First-principles data

crystalline W$_{3}$HfC$_{4}$/a-Al$_{2}$O$_{3}$ interface, with 4.5 interfacial O atoms per nm²
functional: r2SCAN
remark: a learned potential made the glass; this method failed its lab check
effective work function: 4.475 eV

GaMg/a-SiO$_{2}$ interface
functional: r2SCAN
remark: a learned potential made the glass
effective work function: 3.654 eV
work function of the parted electrode: 3.528 eV
unrelaxed work of separation: 0.940 J/m²

Cd$_{3}$Al/a-Al$_{2}$O$_{3}$ interface
functional: r2SCAN
remark: a learned potential made the glass; this method failed a lab check: effective work function on HfO₂
effective work function: 3.748 eV

Cu$_{3}$Mg/a-ZrO$_{2}$ interface
functional: r2SCAN
remark: a learned potential made the glass; this method failed a lab check: effective work function on HfO₂
effective work function: 3.588 eV

crystalline Zr$_{3}$HfC$_{4}$/a-ZrO$_{2}$ interface, with 7 interfacial O atoms per nm²
functional: r2SCAN
remark: a learned potential made the glass; this method failed its lab check
effective work function: 3.728 eV

crystalline Ti$_{3}$AlN$_{4}$/a-ZrO$_{2}$ interface, with 7 interfacial O atoms per nm²
functional: r2SCAN
remark: a learned potential made the glass; this method failed its lab check
effective work function: 4.930 eV

crystalline Ti$_{3}$MoN$_{4}$/a-HfO$_{2}$ interface, with 4.5 interfacial O atoms per nm²
functional: r2SCAN
remark: a learned potential made the glass; this method failed its lab check
effective work function: 5.110 eV

crystalline Ta$_{3}$ZrN$_{4}$/a-Al$_{2}$O$_{3}$ interface, with 4.5 interfacial O atoms per nm²
functional: r2SCAN
remark: a learned potential made the glass; this method failed its lab check
effective work function: 4.727 eV